Simulation summary

Formula  System  Theory  Remark  Stable charge state q for any EF in the a-La2O3 gap [e]
La_Si near the a-La2O3/a-SiO2 interface  3.0 Å deep in the a-SiO2 layer measured from interface 1, bonded to 4 O  DFT (r2SCAN)  one site in one model; shallow levels aren't counted; includes a wider rearrangement of the stack  -1